First-principles data

| crystal | case | method | remark | result |
|---|---|---|---|---|
| the gas-phase reaction InMe2(NEtMe) → InMe2 + NEtMe | - | CCSD(T)//PBE0-D3(BJ) | not checked against measurements | bond dissociation enthalpy at 298 K 270.9 kJ/mol |
| gas-phase reaction HfEt → Hf + Et | - | PBE0-D3(BJ) | not checked against measurements; spin-orbit coupling is treated only roughly | bond dissociation enthalpy at 298 K 223.7 kJ/mol; reaction entropy at 298 K and 1 bar 119 J/(mol K) |
| gas-phase reaction PtCl2 → PtCl + Cl | - | ωB97M-V//PBE0-D3(BJ) | not checked against measurements; spin-orbit coupling is treated only roughly; the program warned about an electronic state | bond dissociation enthalpy at 298 K 326.3 kJ/mol; Gibbs energy of reaction at 298 K and 1 bar 286 kJ/mol; Gibbs energy of reaction at 500 K and 1 bar 257 kJ/mol; Gibbs energy of reaction at 700 K and 1 bar 229 kJ/mol |
| gas-phase reaction LiEt → Li + Et | - | ωB97M(2)//PBE0-D3(BJ) | not checked against measurements | bond dissociation enthalpy at 298 K 166.5 kJ/mol |
| gas-phase reaction Hf(MeCp)Cl3 → Hf(MeCp)Cl2 + Cl | - | ωB97M-V//PBE0-D3(BJ) | not checked against measurements | bond dissociation enthalpy at 298 K 490.5 kJ/mol; Gibbs energy of reaction at 298 K and 1 bar 448 kJ/mol; Gibbs energy of reaction at 500 K and 1 bar 419 kJ/mol; Gibbs energy of reaction at 700 K and 1 bar 391 kJ/mol |
| gas-phase reaction BeH2 → BeH + H | - | r²SCAN-D4//PBE0-D3(BJ) | not checked against measurements | bond dissociation enthalpy at 298 K 372.7 kJ/mol |
| the gas-phase reaction CF2Cl2 → CFCl2 + F | - | ωB97M(2)//PBE0-D3(BJ) | - | bond dissociation enthalpy at 298 K 477.2 kJ/mol |
| the gas-phase reaction Lu(OH)3 → Lu(OH)2 + OH | - | ωB97M(2)//PBE0-D3(BJ) | not checked against measurements | bond dissociation enthalpy at 298 K 489.4 kJ/mol |
| the gas-phase reaction In(allyl)Cl2 → InCl2 + allyl | - | PBE0-D3(BJ) | not checked against measurements | bond dissociation enthalpy at 298 K 181.5 kJ/mol; reaction entropy at 298 K and 1 bar 157 J/(mol K) |
| the gas-phase reaction NbF4(NHMe) → NbF4 + NHMe | - | CCSD(T)//PBE0-D3(BJ) | not checked against measurements | bond dissociation enthalpy at 298 K 330.9 kJ/mol |
| gas-phase reaction In(OEt)3 → In(OEt)2 + OEt | - | PBE0-D3(BJ) | not checked against measurements | bond dissociation enthalpy at 298 K 262.9 kJ/mol; reaction entropy at 298 K and 1 bar 192 J/(mol K) |
| the gas-phase reaction Cu(hfac)2(CO) → Cu(hfac)2 + CO | hfac: hexafluoroacetylacetonato | r²SCAN-D4//PBE0-D3(BJ) | this method missed its lab check; a ligand is only loosely held | bond dissociation enthalpy at 298 K 13.7 kJ/mol |
| the gas-phase reaction AlBr3(NCMe) → AlBr3 + MeCN | NCMe: acetonitrile | PBE0-D3(BJ) | this method missed its lab check | bond dissociation enthalpy at 298 K 115.5 kJ/mol; reaction entropy at 298 K and 1 bar 143 J/(mol K) |
| the gas-phase reaction ScBr3 → ScBr2 + Br | - | r²SCAN-D4//PBE0-D3(BJ) | not checked against measurements | bond dissociation enthalpy at 298 K 435.8 kJ/mol |
| gas-phase reaction Cu(hfac)(C2H4) → Cu(hfac) + C2H4 | hfac: hexafluoroacetylacetonato | PBE0-D3(BJ) | this method missed its lab check | bond dissociation enthalpy at 298 K 167.3 kJ/mol; reaction entropy at 298 K and 1 bar 162 J/(mol K) |
| gas-phase reaction MgCp2(PH3) → MgCp2 + PH3 | - | CCSD(T)//PBE0-D3(BJ) | not checked against measurements; a ligand is only loosely held | bond dissociation enthalpy at 298 K 7.3 kJ/mol |
| gas-phase reaction PH2(NHtBu) → PH2 + NHtBu | - | CCSD(T)//PBE0-D3(BJ) | not checked against measurements | bond dissociation enthalpy at 298 K 298.0 kJ/mol |
| the gas-phase reaction Mo(NMe2)4 → Mo(NMe2)3 + NMe2 | - | r²SCAN-D4//PBE0-D3(BJ) | not checked against measurements | bond dissociation enthalpy at 298 K 268.5 kJ/mol |
| gas-phase reaction Mg(OEt)2 → Mg(OEt) + OEt | - | ωB97M-V//PBE0-D3(BJ) | not checked against measurements | bond dissociation enthalpy at 298 K 391.5 kJ/mol; Gibbs energy of reaction at 298 K and 1 bar 341 kJ/mol; Gibbs energy of reaction at 500 K and 1 bar 305 kJ/mol; Gibbs energy of reaction at 700 K and 1 bar 267 kJ/mol |
| gas-phase reaction V(OH)4 → V(OH)3 + OH | - | r²SCAN-D4//PBE0-D3(BJ) | not checked against measurements | bond dissociation enthalpy at 298 K 408.9 kJ/mol |
| gas-phase reaction NbCl5(thf) → NbCl5 + THF | thf: tetrahydrofuran | CCSD(T)//PBE0-D3(BJ) | not checked against measurements | bond dissociation enthalpy at 298 K 99.2 kJ/mol |
| gas-phase reaction S(OH)2 → S(OH) + OH | - | CCSD(T)//PBE0-D3(BJ) | not checked against measurements | bond dissociation enthalpy at 298 K 305.5 kJ/mol |
| the gas-phase reaction BCl3(thf) → BCl3 + THF | thf: tetrahydrofuran | CCSD(T)//PBE0-D3(BJ) | - | bond dissociation enthalpy at 298 K 76.8 kJ/mol |
| gas-phase reaction Si(OMe)3(SH) → Si(OMe)3 + SH | - | ωB97M(2)//PBE0-D3(BJ) | not checked against measurements | bond dissociation enthalpy at 298 K 410.5 kJ/mol |